Calculated properties

compound & space group & system & functional & remark & result \\
\hline
CaZn5 & P6/mmm, hexagonal & - & GGA-PBE & - & average DOS within approximately ±0.2 eV of the Fermi level 0.371 states/eV per atom \\
GaSe & - & sheet & GGA-PBE & - & hole eff. mass (directional harmonic avg.) 0.431 m₀ \\
Hf2O8TiZr & C222, orthorhombic & +1.2% isotropic strain within the (001) plane & PET-OMAD-S (machine-learned potential) & - & ΔE vs. the undeformed cell 2.119 meV per atom; direction-averaged in-plane stress σip (positive for tension) 2.134 GPa \\
As4BIn3 & Pm, monoclinic & under uniaxial strain of +4.5% in the [010] direction & GGA-PBE & - & ΔE vs. the undeformed cell 9.946 meV per atom; uniaxial stress (tension positive) 2.770 GPa \\
Ga3N7Sc3Y & R3m, rhombohedral & - & r²SCAN & - & computed band gap 1.09 eV \\
Ni4SiGe & P-6m2 & - & GGA-PBEsol & - & volume 11.1 Å³/atom \\
As6GaIn6P & Imm2, orthorhombic & [010]–[001] shear strain: +1.2% & LDA & - & ΔE vs. the undeformed cell 0.470 meV per atom; shearing stress 0.475 GPa \\
Cu2MgO4V & P-6m2, hexagonal & -0.5% isotropic strain within the (0001) plane & GGA-PBE & doubtful & (0001) out-of-plane strain 0.638 % \\
CaGeHgSe3 & P-6, hexagonal & - & GGA-PBE & - & lattice parameter along the a axis 7.134 Å; c-axis length 4.434 Å; mass density 4.675 g/cm³; mean nearest-neighbor separation 2.646 Å \\
zinc-blende InAs & F-43m & -2% biaxial strain in the (001) plane & GGA-PBE & - & ΔE vs. the undeformed cell 5.740 meV per atom; direction-averaged in-plane stress σip (positive for tension) -1.488 GPa \\
BeCdFN & P3m1, trigonal & 5 GPa & GGA-PBE & - & volume 13.8 Å³/atom \\
demicheleite-(Br) (BiSBr) & Pnma & +2.25% uniaxial strain along [010], other dimensions held & r2SCAN+D3(BJ) & - & hole eff. mass (directional harmonic avg.) 0.883 m₀; ΔE vs. the undeformed cell 2.620 meV per atom; uniaxial stress (tension positive) 1.424 GPa \\